First-principles data

- ScHS2 (space group Cmc21), +0.5% biaxial strain in the (010) plane: PBE+D3(BJ) lattice parameter along the a axis 3.738 angstrom, unit-cell edge length b 15.89 angstrom, length of lattice vector c 5.110 angstrom, calculated density 2.410 g/cc, mean nearest-neighbor separation 1.954 angstrom, d_min(S–first shell) 1.367 angstrom